Computed values

formula & space group & case & functional & WF [eV] \\
\hline
D023-ZrGa3 & I4/mmm & (100) surface, 6.0 Å film & r²SCAN & 4.29 \\
TaReSi4 & C2/m & (100) surface, 11.9 Å film & WC & 5.01 \\